Computed values

| Compound | Symmetry | Case | Functional | Result | experimental value |
|---|---|---|---|---|---|
| Ge3Sn3N8 | Pm | - | PBEsol | density 5.730 g/cm³; mean distance to the nearest neighbour 1.895 Å; lattice constant a 8.268 Å; lattice constant b 3.241 Å; lattice constant c 8.449 Å; β of the conventional cell 118.6 ° | - |
| ordered PbSe0.5Te0.5 | P4/mmm, no. 123 | P2/m configuration, 67% heteroatomic pairs | PBEsol | density 8.377 g/cm³; mean distance to the nearest neighbour 3.132 Å | - |
| LaYFe2O6 | R32 | - | PBE | density 6.355 g/cm³; mean distance to the nearest neighbour 2.038 Å; lattice constant a 5.494 Å; lattice constant c 13.06 Å; mean distance from the Fe site to its 6 nearest neighbours 1.969 Å | - |
| Cu2WO4 | Fd-3m | - | PBEsol | density 7.868 g/cm³; mean distance to the nearest neighbour 1.923 Å; lattice constant a 8.586 Å; mean distance from the Cu site to its 6 nearest neighbours 2.165 Å | - |
| NbSnS4 | P-6m2, no. 187 | - | rev-vdW-DF2 | density 4.556 g/cm³; mean distance to the nearest neighbour 2.549 Å; lattice constant a 3.462 Å; lattice constant c 11.94 Å; mean distance from the Sn site to its 6 nearest neighbours 2.588 Å | - |
| HNiO2 | C2/m, no. 12 | - | PBEsol | density 4.943 g/cm³; mean distance to the nearest neighbour 1.552 Å; lattice constant a 11.00 Å; lattice constant b 2.814 Å; lattice constant c 3.983 Å; β of the conventional cell 90.01 ° | HNiO2 (β): density 4.68 g/cm³ |
| Ga2AlP3 | P63mc, no. 186 | - | PBEsol | density 3.547 g/cm³; mean distance to the nearest neighbour 2.357 Å; lattice constant a 3.843 Å; lattice constant c 18.99 Å; mean distance from the P site to its 4 nearest neighbours 2.360 Å | - |
| La3Fe2AlO9 | Cmmm, no. 65 | - | PBEsol | density 7.030 g/cm³; mean distance to the nearest neighbour 2.039 Å; lattice constant a 5.385 Å; lattice constant b 16.16 Å; lattice constant c 3.797 Å; mean distance from the La site to its 12 nearest neighbours 2.690 Å | - |